Calculated properties

With r2SCAN, we obtain for the (110) surface of VNi2Al [P4/mmm] (3.7 Å film) (remark: doubtful: the cells may be in different spin or electronic states, so their differences needn't come from the stated change) a N(E) within ~0.2 eV of EF of 0.793 states/eV per atom.
With PBEsol+DMFT, we obtain for AuPd2Zr [I4/mmm, #139] a calculated bandgap of 0.00 eV.
With HSE06, we obtain for a (110) film of Hf2Au3Cu (about 7 Å thick, with Hg for the outermost Au) an E_vac − EF of 4.34 eV.
With OFR2, we obtain for Sn substituting for In (site 3 of 3) in La3In5 [Cmcm] (1 in 20) (remark: doubtful: it includes the strain energy of another functional's geometry) an energy of substitution of -0.51 eV.
With r2SCAN, we obtain for a (11-20) film of FePt2Au (about 8 Å thick) an E_vac − EF of 4.86 eV.
Calculations on indium incorporated on the cadmium sublattice in ZnCdO2 [Cmmm, #65] (substitution level 1/8) with r2SCAN yield a unit-cell parameter a of 7.903 Å, a b-axis lattice constant of 8.671 Å, a length of lattice vector c of 3.401 Å, an average bond length at the dopant site (4 nearest neighbors) of 2.087 Å and a relative change in volume per atom of 0.182 %.
Calculations on a neutral tin antisite on the germanium site (site 6 of 7) in SnGe13 [Imm2, #44] (supercell size: 28 atoms) with SCAN yield a N(E) within ~0.4 eV of EF of 0.035 states/eV per atom.
With rVV10, we obtain for antimony incorporated on the sulfur sublattice in MoWSSe3 [Pmm2, #25] (substitution level 1/8) an energy of substitution of 2.44 eV.
With r²SCAN+rVV10, we obtain for a neutral manganese-site vacancy in MnFr2Cl4 [I4/mmm, #139] (supercell size: 28 atoms, reference: pure elements) a ΔEf of 4.12 eV.
When Cd0.8Zn0.2Te (alloy, F-43m) is measured, the optical gap is 1.57 eV (300 K, transmission cut-on energy, optical transmission). Calculations on Bi substituting for Te (site 3 of 5) in Cd4ZnTe5 [Cm] (1 in 15) with EV93 yield a calculated maximum bandgap in the neighbourhood of the Fermi energy of 0.972 eV and a calculated HOMO-LUMO gap of 0.000 eV.
Calculations on the (101) surface of YAuBi2 [P4/nmm] (8.3 Å film) with HSE06 yield a N(E) within ~0.2 eV of EF of 0.365 states/eV per atom.
Calculations on NiAl5Ca4O13 [P-42c, #112] (intermediate pair configuration) with SevenNet-l3i5 (machine-learned potential) (remark: doubtful: the cell, or its vacuum, may be too small for this result) yield an E(pair) − E(isolated defects) of 0.267 eV.
With PET-OMat-S (machine-learned potential), we obtain for lead incorporated on the gallium sublattice in GaNi2Co5 [Amm2, #38] (substitution level 1/4) an energy of substitution of 2.56 eV.
With r2SCAN, we obtain for Rh2CuAl8 [C2/m] a N(E) within ~0.4 eV of EF of 0.279 states/eV per atom.
With HISS, we obtain for a neutral zirconium antisite on the titanium site in a sheet of Ti3ZrSe8 (supercell size: 36 atoms) an EA of 5.21 eV.
Calculations on Mn2Se3 [R-3, #148] with MACE-MPA-0 (machine-learned potential) yield an elastic modulus C44 of 22.55 GPa, an ω_max(Γ) of the simulation cell of 217.3 cm⁻¹, a Poisson's ratio νH in the Hill approximation of 0.217, a longitudinal sound speed in the polycrystalline material of 3.446 km/s, a polycrystalline transverse sound velocity of 2.073 km/s and a Debye temperature derived from elastic moduli of 247.8 K.
Calculations on the AlCrTi4N2 (11-20) surface [P-6m2, #187] (film thickness 7.3 Å) with PET-OMat-S (machine-learned potential) yield a surface energy γ of 2.00 J m-2.
With SevenNet-0 (machine-learned potential), we obtain for Rh3Zr3Hf2 [Immm, #71] (remark: doubtful: it relaxed to a cell whose proportions differ from the given one's by over 8%; without LO-TO splitting) a highest phonon wavenumber at q = 0 (without LO–TO splitting) of 167 cm⁻¹.
With AM05, we obtain for the (110) surface of TiAuAl [I4mm] (10.4 Å film) a N(E) within ~0.2 eV of EF of 0.790 states/eV per atom.
With PBEsol, we obtain for copper incorporated on the silicon sublattice in zinc-blende SiGe [F-43m, #216] (substitution level 1/27) (remark: doubtful) a cell spin magnetic moment of 0.145 μB and a largest local magnetic moment (spin contribution) of 0.015 μB.
Calculations on the Al3Pd2RhZr3 (10-10) surface [P-62m, #189] (film thickness 6.2 Å) with r²SCAN+rVV10 (remark: doubtful: it includes the strain energy of another functional's geometry) yield a surface energy γ of 2.26 J m-2.
With r2SCAN, we obtain for BiAlPbBaO6 [F-43m, #216] an electron effective mass m* of 0.18 m_0.
With r²SCAN+D3(BJ), we obtain for magnesium incorporated on the bismuth sublattice (site 1 of 2) in Bi3Se4 [R-3m, #166] (substitution level 1/12) a N(E) within ~0.4 eV of EF of 0.361 states/eV per atom.
Calculations on indium incorporated on the aluminum sublattice in AlAu [Cmcm, #63] (substitution level 1/12) with TM (remark: doubtful) yield a N(E) within ~0.4 eV of EF of 0.264 states/eV per atom.